Within rev-vdW-DF2, a neutral S vacancy (next to 3 Ta) in MoTaS4 (P-6m2) (24-atom cell) is found to have a DOS near EF (about ±0.4 eV) of 0.247 states/eV per atom.
In2TeSe (R3m) was studied in PET-OMat-S+D3(BJ) (machine-learned potential), where its bulk modulus equals 26 GPa.
A sheet of Hf2ZrS6 (R-3, #148) (layer number N = 1) was studied in optB88-vdW, where its computed direct gap Eg,dir equals 1.753 eV.
The (010) surface of ordered Sn0.5Ge0.25Si0.25 (Cm, #8) (5.5 Å thick) was studied in r²SCAN+rVV10 (remark: doubtful), where its DOS near EF (about ±0.2 eV) equals 0.507 states/eV per atom.
Within DFT (PBEsol), a neutral Zr-on-Hf antisite (ZrHf) in ordered Hf0.5Zr0.5O2 (P-4m2, #115) (24-atom supercell, referenced to the pure elements) (remark: doubtful: it includes the strain energy of another functional's geometry) is found to have an energy of formation of 0.2 eV.
The (001) surface of W2Re (Fmmm, #69) (6.6 Å thick) was studied in DFT-LDA, where its mean nearest-neighbor separation equals 2.626 Å, its distance between the top and bottom atomic planes of the slab equals 4.234 Å and its shortest interatomic contact equals 2.626 Å.
A neutral Se vacancy in CdHgSSe (R3m) (28-atom cell, from the pure elements) was studied in PET-MAD-S 1.6 (machine-learned potential), where its energy of formation equals 1.4 eV.
Within DFT (PBEsol), the (100) surface of CuTiGe (Cmcm, #63) (3.8 Å thick) (remark: doubtful: it includes the strain energy of another functional's geometry) is found to have a γ_surf of 1.9 J/m2.
Within DFT (PBE), the (100) surface of Zr2O2STe (P2_1, #4) (5.8 Å thick) is found to have an EA of 4.0 eV.
Within DFT (PBE), InAlO3 (R3c, #161) is found to have an a of 5.199 Å, a c-axis lattice parameter of 13.52 Å, a theoretical density of 5.977 g/cm³, a mean nearest-neighbor separation of 1.951 Å and an average nearest-neighbor distance around In (CN = 6) of 2.214 Å.
Ge at the Al position (GeAl) in AlB3N4 (Pm, #6) (sublattice concentration 1/4) was studied in SevenNet-0 (machine-learned potential) (remark: doubtful: it includes the strain energy of another functional's geometry), where its substitution energy E_sub equals 2.9 eV.
The (100) surface of ordered Sn0.5Ge0.5O2 (P-42_1m, #113) (9.3 Å thick) was studied in PBE+D3(BJ) (remark: doubtful: it includes the strain energy of another functional's geometry), where its γ_surf equals 1.2 J/m2.